First-principles data

Calculations on SnO2 in C2 (+1% biaxial strain in the (001) plane) with GGA-PBEsol yield a longest O bond length in the first coordination shell of 1.967 angstrom and an out-of-plane strain normal to (001) of -1.057 %.
Calculations on K$_6$NCl$_3$ in Fm-3m with GGA-PBEsol yield a cell volume per atom of 35.2 Å^3/atom.
Calculations on ordered Si$_{0.125}$Ge$_{0.875}$ in P-43m with SevenNet-l3i5 (machine-learned potential) (remark: without LO-TO splitting) yield a top zone-centre optical mode of 331 cm-1.
With SevenNet-l3i5 (machine-learned potential), we obtain for PbCdSb$_4$O$_{12}$ in P-31m (remark: without LO-TO splitting) a top zone-centre optical mode of 640 cm-1.
Calculations on HfNb$_7$C$_2$N$_6$ in Pmm2 (-3.6% biaxial strain in the (100) plane) with PW91 yield a calculated bandgap of 0.00 eV.
With GGA-PBEsol, we obtain for Sc$_3$PbC in Pm-3m a mass density of 6.435 g/cc, a mean nearest-neighbour distance of 2.439 angstrom, a unit cell dimension a of 4.504 angstrom and an avg. NN distance at the Pb site (12 neighbors) of 3.185 angstrom. As measured, it has a = 4.528 Å (cubic antiperovskite).
Calculations on Ba2ZrTiO6 in P4/mmm (at 6 GPa) with PW91 (remark: doubtful) yield a harmonic average of the effective mass of holes over crystal directions of 1.189 mₑ.
Calculations on CuMn2S4 in Fd-3m (at 1.5 GPa) with r2SCAN meta-GGA yield a cell volume per atom of 17.0 Å^3/atom.
Calculations on Hf$_2$ZrGeO$_8$ in Cmmm with GGA-PBEsol yield an E$_{form}$ of -3.08 eV atom⁻¹.
With PET-OMat-S (machine-learned potential), we obtain for CoNi2RhAl4 in Imma a cell volume per atom of 12.4 Å^3/atom.
With GGA-PBEsol, we obtain for BiCrO3 in R32 (-1% uniaxial strain along [0001]) an average strain perpendicular to the loading direction of 0.320 %.
With GGA-PBE, we obtain for MnSi in Pm-3m a mass density of 6.306 g/cc, a mean nearest-neighbour distance of 2.421 angstrom, a unit cell dimension a of 2.796 angstrom and an avg. NN distance at the Mn site (8 neighbors) of 2.421 angstrom. As measured, MnSi (P213) has a density of 5.9 g/cm³ (given as specific gravity).
With GGA-PBEsol, we obtain for Cu4Mn4PAs3 in Amm2 (+2% biaxial strain in the (001) plane) (remark: not the ground state) a mass density of 7.565 g/cc and a mean nearest-neighbour distance of 2.378 angstrom.
With GW (G0W0@PBE), we obtain for CdS in F-43m (on the lattice of CdSe) a calculated minimum vertical band gap of 1.536 eV. Measurements on unstrained CdS (sphalerite, F-43m) find a band gap of 2.42 eV (298 K).
With GGA-PBEsol, we obtain for W2CrS6O3 in Cmmm a DOS within ~0.4 eV of E$_F$ of 0.416 states/eV per atom and a spin polarisation of the electronic states near the Fermi level of 30.48 %.
With GGA-PBEsol, we obtain for WMoP2As2 in Cm ((100)-plane biaxial strain: +2%, cell clamped out of plane) a DOS within ~0.2 eV of E$_F$ of 0.201 states/eV per atom, a strain energy per atom of 14.84 meV/atom and an average in-plane stress (tensile positive) of 7.439 GPa.